DFT results

formula, symmetry, case, functional, remark, result
SnSi4, R3m, ε_biax = +1.5% in the (0001) plane, PBEsol, -, ΔE vs. the undeformed cell 5.083 meV atom⁻¹; direction-averaged in-plane stress σ_ip (positive for tension) 2.404 GPa
nantokite (cuprous chloride), -, "uniaxial ε_[001] = +2%, ε_⊥ = 0", GFN1-xTB (tight binding), -, ΔE vs. the undeformed cell 1.790 meV atom⁻¹; longitudinal stress in uniaxial tension (+) or compression (−) 1.359 GPa
NbScBa2O6, P4/mmm, ε_biax = -3% in the (001) plane, r2SCAN, -, ΔE vs. the undeformed cell 31.67 meV atom⁻¹; direction-averaged in-plane stress σ_ip (positive for tension) -12.35 GPa
NdGeSi, Imma, "under biaxial strain of -4.5% in the (001) plane, other dimensions fixed", PET-OMat-S (machine-learned potential), doubtful: it relaxed to a cell whose proportions differ from the given one's by over 8%, ΔE vs. the undeformed cell 47.64 meV atom⁻¹; direction-averaged in-plane stress σ_ip (positive for tension) -8.758 GPa
rock-salt silver(I) chloride, -, "under biaxial strain of +2.4% in the (111) plane, other dimensions fixed", MACE-MPA-0 (machine-learned potential), -, ΔE vs. the undeformed cell 6.809 meV atom⁻¹; direction-averaged in-plane stress σ_ip (positive for tension) 1.944 GPa
NiPdCoSi6, Imm2, -1.6% axial strain in the [010] direction, MACE-MPA-0 (machine-learned potential), -, ΔE vs. the undeformed cell 0.897 meV atom⁻¹; longitudinal stress in uniaxial tension (+) or compression (−) -1.225 GPa
ScGe2SbTe5, P3m1, +1.6% uniaxial strain along [1-100], LDA, -, ΔE vs. the undeformed cell 1.546 meV atom⁻¹; longitudinal stress in uniaxial tension (+) or compression (−) 1.083 GPa
tetragonal scheelite bismuth orthovanadate, -, -1.5% axial strain in the [110] direction, PBEsol, -, ΔE vs. the undeformed cell 1.470 meV atom⁻¹; longitudinal stress in uniaxial tension (+) or compression (−) -2.404 GPa
ZrHfCN, P3m1, "uniaxial ε_[1-100] = +2.4%, ε_⊥ = 0", PET-OMat-S (machine-learned potential), -, ΔE vs. the undeformed cell 9.594 meV atom⁻¹; longitudinal stress in uniaxial tension (+) or compression (−) 10.01 GPa
ZnMgSi2N4, Pc, under +5.4% shear between [010] and [001], PET-MAD-S 1.6 (machine-learned potential), -, ΔE vs. the undeformed cell 11.04 meV atom⁻¹; shear stress 6.276 GPa
WTeMo2O12, Cm, ε_biax = -1% in the (001) plane, PET-MAD-S 1.6 (machine-learned potential), -, ΔE vs. the undeformed cell 3.359 meV atom⁻¹; direction-averaged in-plane stress σ_ip (positive for tension) -3.965 GPa
cubic CsPbF3, Pm-3m, "+1% uniaxial strain along [001], other dimensions held", CHGNet 0.3.0+D3(BJ) (machine-learned potential), -, ΔE vs. the undeformed cell 0.537 meV atom⁻¹; longitudinal stress in uniaxial tension (+) or compression (−) 0.722 GPa
HgCd2F6, P-3m1, ε_biax = -1.5% in the (0001) plane, MACE-MPA-0 (machine-learned potential), -, ΔE vs. the undeformed cell 1.207 meV atom⁻¹; direction-averaged in-plane stress σ_ip (positive for tension) -0.896 GPa
GeSiO4, I-4, ε_biax = +2.25% in the (001) plane, r2SCAN, -, ΔE vs. the undeformed cell 1.066 meV atom⁻¹; direction-averaged in-plane stress σ_ip (positive for tension) 0.899 GPa
MgSc2C2, P-6m2, +1% biaxial strain in the (0001) plane, revTPSS, -, ΔE vs. the undeformed cell 1.801 meV atom⁻¹; direction-averaged in-plane stress σ_ip (positive for tension) 2.294 GPa
In2SeS, -, "2D slab, biaxial strain ε_∥ = -1%", PBE, -, "ΔE vs. the undeformed cell 2.058 meV atom⁻¹; average in-plane stress σ_2D (+ tensile, − compressive) -0.727 N/m"